First-principles data

clean TiO2 anatase (101), ordered monolayer of the thiol C18H38S (R-SH → RS* + H*, R = octadecyl, H* on a surface anion); rev-vdW-DF2 (remark: not checked against measurements; a small difference, which magnifies errors; at one density or more, protons moved, so the layer isn't quite the equation's product); ΔE per added molecule (2.58 → 3.45 molecules/nm², ΔE < 0 favorable) -2.1 eV
bare tungsten(110), inhibitor layer of pyrrole (bound by pyrrole → C4H4N* + ½ H2), slab cell with a surface area of 1.48 nm²; RPBE//r2SCAN+rVV10 (remark: r2SCAN+rVV10 missed its lab check on layers' densities and losses); incremental reaction energy per molecule from 0 to 0.7 molecules per nm² -0.54 eV; incremental reaction energy per molecule from 0.7 to 1.3 molecules per nm² -0.51 eV; incremental reaction energy per molecule from 1.3 to 2 molecules per nm² -0.24 eV; incremental reaction energy per molecule from 2 to 2.7 molecules per nm² -0.03 eV; incremental reaction energy per molecule from 2.7 to 3.4 molecules per nm² 0.94 eV; incremental reaction energy per molecule from 3.4 to 4 molecules per nm² 0.84 eV
(110) face of bare molybdenum, ordered monolayer of the thiol C12H10S (R-SH → RS* + ½ H2, R = biphenyl-4-yl); BEEF-vdW on rev-vdW-DF2 geometries (remark: not checked against measurements; a small difference, which magnifies errors); ΔE per added molecule (3.58 → 4.09 molecules/nm², ΔE < 0 favorable) -3.1 eV; ΔE per added molecule (4.09 → 4.77 molecules/nm², ΔE < 0 favorable) -2.3 eV
bare cobalt(0001), inhibitor layer of (dimethylamino)trimethylsilane (bound by SiMe3(NMe2) → SiC5H14N* + ½ H2), slab cell with a surface area of 1.47 nm²; rev-vdW-DF2//r2SCAN+rVV10 (remark: r2SCAN+rVV10 missed its lab check on layers' densities and losses); incremental reaction energy per molecule from 0 to 0.7 molecules per nm² -0.63 eV; incremental reaction energy per molecule from 0.7 to 1.4 molecules per nm² -0.45 eV; incremental reaction energy per molecule from 1.4 to 2 molecules per nm² -0.36 eV; incremental reaction energy per molecule from 2 to 2.7 molecules per nm² 0.55 eV
bare monoclinic HfO2(-111), ordered monolayer of the thiol C12H26S (R-SH → RS* + H*, R = dodecyl, H* on a surface anion); BEEF-vdW on rev-vdW-DF2 geometries (remark: not checked against measurements; a small difference, which magnifies errors; at one density or more, protons moved, so the layer isn't quite the equation's product); ΔE per added molecule (2.29 → 4.58 molecules/nm², ΔE < 0 favorable) -0.7 eV
(111) face of bare copper, ordered monolayer of the sulfonic acid C10H5F17O3S (R-SO3H → RSO3* + ½ H2, R = 1H,1H,2H,2H-perfluorodecyl); BEEF-vdW on rev-vdW-DF2 geometries (remark: not checked against measurements; a small difference, which magnifies errors); ΔE per added molecule (2.60 → 3.04 molecules/nm², ΔE < 0 favorable) -1.9 eV; ΔE per added molecule (3.04 → 3.64 molecules/nm², ΔE < 0 favorable) -1.9 eV
(111) face of bare silver, ordered monolayer of the thiol C8H18S (R-SH → RS* + ½ H2, R = octyl); optB88-vdW on rev-vdW-DF2 geometries (remark: not checked against measurements; without the metal adatoms that real thiolates bind; a small difference, which magnifies errors); ΔE per added molecule (3.97 → 4.63 molecules/nm², ΔE < 0 favorable) -1.8 eV; ΔE per added molecule (4.63 → 5.56 molecules/nm², ΔE < 0 favorable) -1.3 eV
amorphous Si3N4 with 4.3×10¹⁴ cm⁻² NH2 and 4.3×10¹⁴ cm⁻² NH, inhibitor layer of imidazole (bound by imidazole → C3H3N2* + H*, opening a bond of the surface), slab cell with a surface area of 1.16 nm²; HSE06-D3(BJ)//r2SCAN+rVV10 (remark: r2SCAN+rVV10 missed its lab check on layers' densities and losses; one patch of a glass that a learned potential made; sensitive to the site; the slab has a lower form; this layer may not form); incremental reaction energy per molecule from 0 to 0.9 molecules per nm² -1.42 eV
clean TiN(100) surface, inhibitor layer of acetic acid (bound by AcOH → C2H3O2* + ½ H2), slab cell with a surface area of 1.78 nm²; rev-vdW-DF2//r2SCAN+rVV10 (remark: r2SCAN+rVV10 missed its lab check on layers' densities and losses); incremental reaction energy per molecule from 0 to 0.6 molecules per nm² -2.22 eV; incremental reaction energy per molecule from 0.6 to 1.1 molecules per nm² -2.26 eV; incremental reaction energy per molecule from 1.1 to 1.7 molecules per nm² -2.25 eV; incremental reaction energy per molecule from 1.7 to 2.2 molecules per nm² -2.27 eV; incremental reaction energy per molecule from 2.2 to 3.4 molecules per nm² -2.27 eV; incremental reaction energy per molecule from 3.4 to 3.9 molecules per nm² -2.26 eV
amorphous SiO2 surface with an OH density of 4.1 nm⁻², inhibitor layer of 1,2,4-triazole (bound by triazole + OH* → C2H2N3* + H2O), slab cell with a surface area of 1.45 nm²; optB88-vdW//r2SCAN+rVV10 (remark: r2SCAN+rVV10 missed its lab check on layers' densities and losses; one patch of a glass that a learned potential made; the full layer is unfavourable at 200 °C and 100 Pa; the slab has a lower form; this layer may not form); incremental reaction energy per molecule from 2.8 to 3.4 molecules per nm² 0.55 eV; incremental reaction energy per molecule from 3.4 to 4.1 molecules per nm² 1.44 eV
α-Al2O3 (surface orientation (0001), no adsorbates), ordered monolayer of the alcohol C18H38O (R-OH → RO* + H*, R = octadecyl, H* on a surface anion); BEEF-vdW on rev-vdW-DF2 geometries (remark: not checked against measurements; a small difference, which magnifies errors); ΔE per added molecule (2.56 → 3.41 molecules/nm², ΔE < 0 favorable) -2.5 eV; ΔE per added molecule (3.41 → 5.11 molecules/nm², ΔE < 0 favorable) -2.2 eV
bare (001)-oriented monoclinic WO3 surface, ordered monolayer of the phosphonic acid C12H27O3P (R-PO(OH)2 → RPO3H* + H*, R = dodecyl, H* on a surface anion); BEEF-vdW on rev-vdW-DF2 geometries (remark: not checked against measurements; a small difference, which magnifies errors; at one density or more, protons moved, so the layer isn't quite the equation's product); ΔE per added molecule (1.84 → 3.69 molecules/nm², ΔE < 0 favorable) -1.9 eV
bare (-111)-oriented monoclinic ZrO2 surface, ordered monolayer of the carboxylic acid C5H10O2 (R-COOH → RCOO* + H*, R = butyl, H* on a surface anion); rev-vdW-DF2 (remark: not checked against measurements; a small difference, which magnifies errors); ΔE per added molecule (2.25 → 4.51 molecules/nm², ΔE < 0 favorable) -1.5 eV
bare iridium(111), inhibitor layer of aniline (bound by aniline → aniline*), slab cell with a surface area of 1.59 nm²; optB88-vdW//r2SCAN+rVV10 (remark: r2SCAN+rVV10 missed its lab check on layers' densities and losses); incremental reaction energy per molecule from 0 to 0.6 molecules per nm² -2.20 eV
bare ruthenium(0001), inhibitor layer of phenylphosphonic acid (bound by PhPO3H2 → PC6H6O3* + ½ H2), slab cell with a surface area of 1.57 nm²; optB88-vdW//r2SCAN+rVV10 (remark: r2SCAN+rVV10 missed its lab check on layers' densities and losses); incremental reaction energy per molecule from 0 to 0.6 molecules per nm² -3.72 eV; incremental reaction energy per molecule from 0.6 to 1.3 molecules per nm² -3.63 eV; incremental reaction energy per molecule from 1.3 to 1.9 molecules per nm² -3.62 eV; incremental reaction energy per molecule from 1.9 to 2.5 molecules per nm² -1.16 eV
bare wurtzite ZnO(10-10), ordered monolayer of the phosphonic acid C18H39O3P (R-PO(OH)2 → RPO3H* + H*, R = octadecyl, H* on a surface anion); optB88-vdW on rev-vdW-DF2 geometries (remark: not checked against measurements; a small difference, which magnifies errors; at one density or more, protons moved, so the layer isn't quite the equation's product); ΔE per added molecule (2.39 → 2.98 molecules/nm², ΔE < 0 favorable) -5.2 eV
H-terminated Si(100)-(2×1) (one H per dimer atom), ordered monolayer of the alkyne C12H5F17 (Si-H* + R-C≡CH → Si-CH=CHR*, R = 1H,1H,2H,2H-perfluorodecyl); rev-vdW-DF2 (remark: not checked against measurements; a small difference, which magnifies errors); ΔE per added molecule (2.26 → 3.38 molecules/nm², ΔE < 0 favorable) -2.7 eV